Calculated properties

Crystal  Method  Remark  ΔE‡ from the separately adsorbed reactants [eV]
surface step WOCl4* + B* → WOCl3* + BCl* on the (110) face of tungsten  optB88-vdW//rev-vdW-DF2  the same calculation in rev-vdW-DF2 missed its lab check; the barrier may be far too high, as the path may not begin at the reactant's lowest pose  0.64